Simulation summary

Compound, System, Theory, Remark, Lowest-energy charge state with the Fermi level at the GaN valence band edge [e], Stable defect charge state at E_F = E_C of GaN [e]
C on Ga's site with added H near the interface of Al2O3 on GaN(0001), "1.3 Å into the GaN from interface 1, the Ga face, (0001), of GaN against Al2O3", TASK, one site in one model; shallow levels aren't counted; the passivant doesn't stay bonded at the defect; includes a wider rearrangement of the stack; its depth differs with its charge, 2, -2
a Ga dangling bond (backed by three N) with added SH near the interface of HfO2 on GaN(0001), "0.7 Å into the GaN from interface 1, the Ga face, (0001), of GaN against HfO2", HSE06, one site in one model; shallow levels aren't counted; a lower structure may be missing; the passivant also bonds to other atoms; its depth differs with its charge, 2, 0.00
"S atom replacing the N of an N dangling bond backed by two Si, near the Si3N4 interface on polar GaN faces", "GaN(000-1)/a-Si3N4, N face, interface 2, distance 2.5 Å into a-Si3N4", r2SCAN, one site in one model; shallow levels aren't counted, 2, 0.00
an O vacancy near the interface of Al2SiO5 on GaN(0001), "1.1 Å into the amorphous Al2SiO5 from interface 2, the N face, (000-1), of GaN against Al2SiO5", HISS, one site in one model; shallow levels aren't counted; a lower structure may be missing, 2, 0.00